Simulation summary

Au7Rh [Fm-3m, #225] | PET-OMat-S (machine-learned potential) | volume: 17.4 Å³ per atom
SnGe3Pb6 [I-4m2, #119] | DFT-PBEsol | volume: 34.8 Å³ per atom